crystal	case	method	remark	result
5-layer stack of WSe2 in AbA BcB CaC AcA CaC stacking	sites lettered from the bottom, anions in capitals	r2SCAN+rVV10	not checked against measurements	average electrostatic potential at the atoms of layer 2 relative to those of layer 1 (layers numbered from the bottom) -40.0 mV; upward e⁻ transfer (layer 1 → layer 2) 1.34 ×10¹² cm⁻²; average electrostatic potential at the atoms of layer 3 relative to those of layer 2 (layers numbered from the bottom) -47.9 mV; upward e⁻ transfer (layer 2 → layer 3) 1.44 ×10¹² cm⁻²; average electrostatic potential at the atoms of layer 4 relative to those of layer 3 (layers numbered from the bottom) -0.9 mV; upward e⁻ transfer (layer 3 → layer 4) -0.02 ×10¹² cm⁻²
3-layer stack of BN in Ab Ba Ab stacking	sites lettered from the bottom, anions in capitals	optB86b-vdW	not checked against measurements	average electrostatic potential at the atoms of layer 2 relative to those of layer 1 (layers numbered from the bottom) 22.5 mV; average electrostatic potential at the atoms of layer 3 relative to those of layer 2 (layers numbered from the bottom) -22.5 mV
3-layer MoSe2 with AbA BcB AbA stacking	sites lettered from the bottom, anions in capitals	HSE06 on r2SCAN+rVV10 geometries	not checked against measurements	average electrostatic potential at the atoms of layer 2 relative to those of layer 1 (layers numbered from the bottom) -37.3 mV; average electrostatic potential at the atoms of layer 3 relative to those of layer 2 (layers numbered from the bottom) 37.3 mV
5-layer stack of MoS2 in AbA BcB AbA BcB CaC stacking	sites lettered from the bottom, anions in capitals	rev-vdW-DF2	not checked against measurements	average electrostatic potential at the atoms of layer 2 relative to those of layer 1 (layers numbered from the bottom) -51.2 mV; average electrostatic potential at the atoms of layer 3 relative to those of layer 2 (layers numbered from the bottom) 60.2 mV; average electrostatic potential at the atoms of layer 4 relative to those of layer 3 (layers numbered from the bottom) -62.0 mV; average electrostatic potential at the atoms of layer 5 relative to those of layer 4 (layers numbered from the bottom) -71.2 mV
4-layer stack of InSe in AbbA BaaB AbbA BaaB stacking	sites lettered from the bottom, anions in capitals	rev-vdW-DF2 with spin-orbit coupling	not checked against measurements	average electrostatic potential at the atoms of layer 2 relative to those of layer 1 (layers numbered from the bottom) 19.1 mV; average electrostatic potential at the atoms of layer 3 relative to those of layer 2 (layers numbered from the bottom) 0.0 mV; average electrostatic potential at the atoms of layer 4 relative to those of layer 3 (layers numbered from the bottom) -19.1 mV
WS2 multilayer consisting of 3 layers in AbA-CaC-AcA registry	sites lettered from the bottom, anions in capitals	HSE06 on r2SCAN+rVV10 geometries	not checked against measurements	average electrostatic potential at the atoms of layer 2 relative to those of layer 1 (layers numbered from the bottom) 54.0 mV; average electrostatic potential at the atoms of layer 3 relative to those of layer 2 (layers numbered from the bottom) -5.9 mV
6-layer stack of H-MoTe2 in AbA BcB AbA BcB AbA BcB stacking	sites lettered from the bottom, anions in capitals	rev-vdW-DF2	not checked against measurements	average electrostatic potential at the atoms of layer 2 relative to those of layer 1 (layers numbered from the bottom) -43.5 mV; average electrostatic potential at the atoms of layer 3 relative to those of layer 2 (layers numbered from the bottom) 51.3 mV; average electrostatic potential at the atoms of layer 4 relative to those of layer 3 (layers numbered from the bottom) -51.4 mV; average electrostatic potential at the atoms of layer 5 relative to those of layer 4 (layers numbered from the bottom) 51.3 mV; average electrostatic potential at the atoms of layer 6 relative to those of layer 5 (layers numbered from the bottom) -62.8 mV
stack of α-In2Se3-type Ga2Se3 (fourfold side down), α-In2Se3-type Ga2Se3 (fourfold side down) and α-In2Se3-type Ga2Se3 (fourfold side up) (bottom to top) in AbBcA BcCaB CbAaC stacking	sites lettered from the bottom, anions in capitals	r2SCAN+rVV10	not checked against measurements	average electrostatic potential at the atoms of layer 2 relative to those of layer 1 (layers numbered from the bottom) -1189.4 mV; upward e⁻ transfer (layer 1 → layer 2) -2.22 ×10¹² cm⁻²; average electrostatic potential at the atoms of layer 3 relative to those of layer 2 (layers numbered from the bottom) 36.6 mV; upward e⁻ transfer (layer 2 → layer 3) -0.97 ×10¹² cm⁻²